Calculated properties

We ran vdW-DF-cx on Sn8AuAg (C222) (+2% biaxial strain in the (100) plane) (remark: doubtful) and found that its electronic density of states near the Fermi level (within about 0.2 eV) is 0.456 states/eV per atom and its strain-induced change in total energy is 5.997 meV atom⁻¹.